cluster of 4 Pd atoms on Ag(111), lowest-energy flat-lying configuration / r2SCAN+rVV10 / minimum Pd-Pd interatomic distance in the cluster: 2.70 Å / d$_{min}$(Ag_surf): 2.66 Å / total Bader charge of the cluster: -0.51 e / μ$_{spin}$(cluster), Hirshfeld: 0.0 μ_B / cluster/support interaction energy with the isolated cluster kept at its adsorbed geometry (positive for attraction): 8.10 eV